DFT results

GLLB-SC run on SrSnSe2 (Cm) finished: electron effective mass = 0.22 m_e
WC run on Al2CO (I-42d) finished: electron effective mass = 0.37 m_e
DFT-PBEsol run on Ba₂Ca₂As₂O (No. 139) finished: electron effective mass = 0.14 m_e
TASK run on LiIrTe2 (P-3m1) finished: electron effective mass = 0.52 m_e
DFT-r2SCAN run on SrCaRuH₆ (No. 216) finished: electron effective mass = 0.70 m_e
DFT-PBEsol run on Na₂SiP₂ (No. 72) finished: electron effective mass = 0.61 m_e
DFT-r2SCAN run on LiZrRuBi (No. 216) finished: electron effective mass = 0.34 m_e
DFT (LDA) run on Sr₃Sc₂Ag₂O₅Se₂ (No. 139) finished: electron effective mass = 0.30 m_e
DFT-r2SCAN run on Cs₂CaTeS (No. 46) finished: electron effective mass = 0.34 m_e
DFT-PBEsol run on NaKSe (No. 166) finished: electron effective mass = 0.25 m_e
DFT-PBEsol run on ordered Hg₀.₂₅Zn₀.₇₅Te₀.₂₅Se₀.₇₅ (No. 6) finished: electron effective mass = 0.05 m_e
DFT-r2SCAN run on Cd₂Mg₅S₇ (No. 160) finished: electron effective mass = 0.26 m_e
OFR2 run on NbRuAs (No. 216) finished: electron effective mass = 0.30 m_e
vdW-DF3-opt1 run on Sc2AlGaN4 (R3m) finished: electron effective mass = 0.38 m_e
r2SCAN+SOC run on RbCsAg₃AuSb₂ (No. 8) finished: electron effective mass = 0.33 m_e
DFT-r2SCAN run on SnPb₄Se₄Te (No. 160) (remark: doubtful) finished: electron effective mass = 0.14 m_e
TM run on KInO₂ (No. 33) finished: electron effective mass = 0.34 m_e
DFT-PBEsol run on CsNaAuBi (No. 40) (remark: doubtful) finished: electron effective mass = 0.21 m_e
vdW-DF-cx run on RbZnAs (No. 194) finished: electron effective mass = 0.04 m_e
DFT-r2SCAN run on Cs₂TeO₄ (No. 139) finished: electron effective mass = 0.73 m_e
SG4 run on Be2Zn2Te3S (Pm) finished: electron effective mass = 0.31 m_e
DFT-PBEsol run on ZrAuGa (No. 216) finished: electron effective mass = 0.37 m_e
HISS run on GaNbO₄ (No. 30) (remark: doubtful) finished: electron effective mass = 1.41 m_e
DFT-r2SCAN run on BeCd₃Se₂Te₂ (No. 35) finished: electron effective mass = 0.13 m_e
MVS run on PbMgSeTe (R3m) (remark: doubtful) finished: electron effective mass = 0.25 m_e
DFT-r2SCAN run on Na₂HfWO₆ (No. 148) (remark: doubtful) finished: electron effective mass = 0.56 m_e
mBEEF run on Au₃VS₂Te₂ (No. 35) (remark: doubtful) finished: electron effective mass = 1.76 m_e
DFT-r2SCAN run on ZnSnO₃ (No. 155) finished: electron effective mass = 0.22 m_e
DFT-r2SCAN run on Ga4AlSb5 (Imm2) finished: electron effective mass = 0.04 m_e
TASK run on Sr2Sn (Fm-3m) finished: electron effective mass = 0.52 m_e
optB86b-vdW run on ordered In₀.₂Al₀.₈P₀.₂Sb₀.₈ (No. 82) (remark: doubtful) finished: electron effective mass = 0.09 m_e
DFT-r2SCAN run on Zn₄Cd₂Te₅Se (No. 8) finished: electron effective mass = 0.11 m_e